Computed values

- Mn_Al substitution at the CSL Σ5 (310)[001] symmetric tilt boundary in θ CuAl2, solute on the roomiest Al site, 0.91 nm² of boundary per solute atom: r²SCAN (remark: not checked against measurements) ΔE_seg from a substitutional site in bulk CuAl2 (negative = attractive) -0.40 eV